PBEsol gives a film with its surfaces parallel to the (001) planes of CaF6Ti (ca. 8 Å thick, outermost fluorine exchanged for bromine) an electron affinity χ of 4.80 eV.
HISS+SOC predicts that the (0 1 0) face of Cd2HgO3 (space group Imm2) (t_film = 10.8 Å) has an electron affinity χ of 5.31 eV.
r²SCAN+SOC predicts that the (11-20) face of BrCaHS (space group P63mc) (t_film = 10.8 Å) has an electron affinity χ of 1.79 eV.
LDA predicts that the (1 1 0) face of Se4Sn3 (space group C2/m) (t_film = 3.8 Å) has an electron affinity χ of 4.67 eV.